Simulation summary

RuH (Fm-3m), (110) surface, 7.0 Å film by r2SCAN+SOC → density of states within about 0.2 eV of the Fermi energy 0.846 states/eV per atom
CoCu2Al, (11-20) film, about 8 Å thick, with Ti for the outermost Al by DFT (r2SCAN) (remark: doubtful) → density of states within about 0.2 eV of the Fermi energy 0.474 states/eV per atom, spin polarisation in the vicinity of the Fermi level -26.98 %, largest single-site spin moment (m_max) 1.506 μ_B